- SrHfO3 (space group Imma, #74): PW91 (remark: doubtful: it includes the strain energy of another functional's geometry) structural energy difference relative to the I4/mcm form -3.45 meV/atom
- cubic CsPbBr3 (space group Pm-3m): PET-MAD-S 1.6 (machine-learned potential) structural energy difference relative to the I4/mcm form 17.05 meV/atom